DFT results

[PBE0-D3(BJ)] gas-phase reaction TiCl4 + NH3 → TiCl3(NH2) + HCl (remark: not checked against measurements): reaction enthalpy at 298 K = 61.8 kJ/mol, reaction entropy at 298 K and 1 bar = 28 J/(mol K)